the barium europium niobium oxide Ba₂EuNbO₆ (C2/c) was studied in r²SCAN and HSE06, where its frequency of the strongest IR mode equals 474 cm⁻¹, its integrated IR intensity (strongest peak) equals 1761 km/mol, its infrared intensity sum equals 13746 km/mol and its max. polar LO freq. equals 754 cm⁻¹.
AlOCl (Pmmn) (at 600 K) was studied in r²SCAN+rVV10, where its 50% quantile of the κ_L-weighted phonon frequency distribution for a 100 nm grain size equals 120 cm⁻¹ and its 90% quantile of the κ_L-weighted phonon frequency distribution for a 100 nm grain size equals 422 cm⁻¹.
the gallium chromium selenide GaCr₃Se₅ (C2/m) was studied in r2SCAN meta-GGA (remark: has imaginary modes; without LO-TO splitting), where its highest-frequency Γ mode without LO–TO splitting equals 295 cm⁻¹.
Within r2SCAN meta-GGA, Nb₂Si₂O₈(SO₄) (Cc) is found to have a highest thickness-shear piezoelectric coupling K² of 1.2 %, a largest thin-film piezoelectric coefficient e_31,f of 0.21 C/m² and a maximum thin-film energy harvesting figure of merit of 0.54 GPa.
Free holes in 1T-zirconium diselenide (P3̄m1) was studied in r²SCAN with spin–orbit coupling (remark: The undoped crystal's own electrons and holes change the coefficient by 10 μV/K or more up to 10¹⁹ per cm³ at 600 K and up to 10¹⁹ at 900 K, and the second set's often at heavier doping and lower temperature too. Those values hang on the gap, and on giving electrons and holes the same relaxation time. r2SCAN usually makes a gap too narrow. HSE06 gives these bands a gap of 0.80 eV), where its S at carrier concentration 1e+18 cm⁻³ and T = 300 K equals 479 μV/K, its S at carrier concentration 1e+19 cm⁻³ and T = 300 K equals 288 μV/K, its S at carrier concentration 1e+20 cm⁻³ and T = 300 K equals 128 μV/K and its S at carrier concentration 1e+21 cm⁻³ and T = 300 K equals 33 μV/K.
Within r2SCAN meta-GGA, Pt5ZnP (P4/mmm) is found to have an electron-phonon resistivity at 300 K of 19 uOhm cm.
Within r2SCAN meta-GGA, BiSc2WO8 (Cmmm) (remark: has imaginary modes; may be too low, without LO-TO splitting) is found to have a highest phonon frequency ω_max of 840 cm⁻¹.
ordered Hf₀.₂₅Zr₀.₇₅O₂ (P1̄) was studied in r2SCAN meta-GGA, where its highest phonon frequency ω_max equals 804 cm⁻¹, its highest zone-centre LO frequency equals 804 cm⁻¹, its average phonon frequency equals 373 cm⁻¹, its Debye temperature from the first moment of the phonon density of states equals 716 K, its largest gap in the phonon spectrum equals 0 cm⁻¹ and its zero-point vibrational energy (ZPVE) equals 69.4 meV per atom.